With r2SCAN, we obtain for substitutional gallium on the magnesium site in ordered Mg₀.₅Zn₀.₅O in Pmc2₁ (ordered alloy) a nearest-neighbor Ga-O distance (charge state +1) of 1.86 Å and a gallium displacement from the lattice site in the +1 charge state of 0.02 Å.
Calculations on substitutional gallium on the aluminum site in rhombohedral LaAlO₃ with r2SCAN (remark: this charge state isn't settled) yield a nearest-neighbor Ga-O distance (charge state +1) of 1.94 Å and a gallium displacement from the lattice site in the +1 charge state of 0.02 Å.